Computed values

r2SCAN predicts that sodium scandium tetrafluoride (space group I41/a) has a net magnetization of 0.0 μB per atom.

r2SCAN+rVV10 predicts that SiH5SBr (space group Cm) has an atomic volume of 16 A^3/atom.

r2SCAN+rVV10 gives Tm2Ti2O5Te2 (space group I4/mmm) a mass per unit volume of 6.63 g cm⁻³, a formation energy with respect to competing phases of 82 meV per atom and a DOS at EF of 0.21 per eV per atom.

r2SCAN+U gives Na2NiVCl6 (space group R3) an energy difference ΔE = E(AFM) − E(FM) with both states in the same structure of -17.9 meV per magnetic atom, a Δ(E_AFM − EFM) per +1% volumetric strain of 1.26 meV per magnetic atom, a relative volume difference between parallel and antiparallel spin alignments (parallel minus antiparallel) of 0.44 %, a ratio of local moment magnitudes in the ferromagnetic state to those in the antiferromagnetic state of 1.02, a magnitude of the shift in the ferromagnetic stabilization energy relative to antiparallel order for a 1% larger cell volume of 1.26 meV per magnetic atom and a magnitude of ΔV/V needed to equalise the energies of the two magnetic phases of 13.3 %.

r2SCAN predicts that Cu4Rh5O10 (space group C2/m) has a mass per unit volume of 6.61 g cm⁻³, a formation energy with respect to competing phases of 41 meV per atom, a cohesive energy of 4.53 eV per atom and a DOS at EF of 0.31 per eV per atom.

r2SCAN+rVV10 gives RbRuCl6 (space group C2/c) a heat of formation of -1.2 eV per atom.

r2SCAN+U predicts that Ba2VF6 (space group I4/mmm) has a heat of formation of -3.8 eV per atom.

a learned potential, on a structure that the potential relaxed and DFT didn't predicts that Na5Mn3N4 (space group P-42m) has a MLIP-relaxed volume (no DFT relaxation) of 13.25 A^3/atom, an E_f (MLIP energy and geometry, not DFT-relaxed) of -0.031 eV per atom and a MLP-predicted formation energy with respect to competing phases for a structure relaxed by the MLP only, without DFT of 185 meV per atom.